Computed values

At the rev-vdW-DF2 level, the band of the symmetric Si-C stretch of CH3 bonded to Si (mixed with the motion of the slab's own bonds; one mode per cell) at the reacting site after the step SiMe3(NMe2) → SiMe3* + NMe2* on bare α-quartz SiO$_2$(0001), closed by siloxane bridges (simulation cell of 1.4 nm²) (remark: such values missed their lab check in r2SCAN+rVV10; the product may have lower forms; less sure, as it couples to atoms that were held) shows a harmonic wavenumber of 584 cm-1.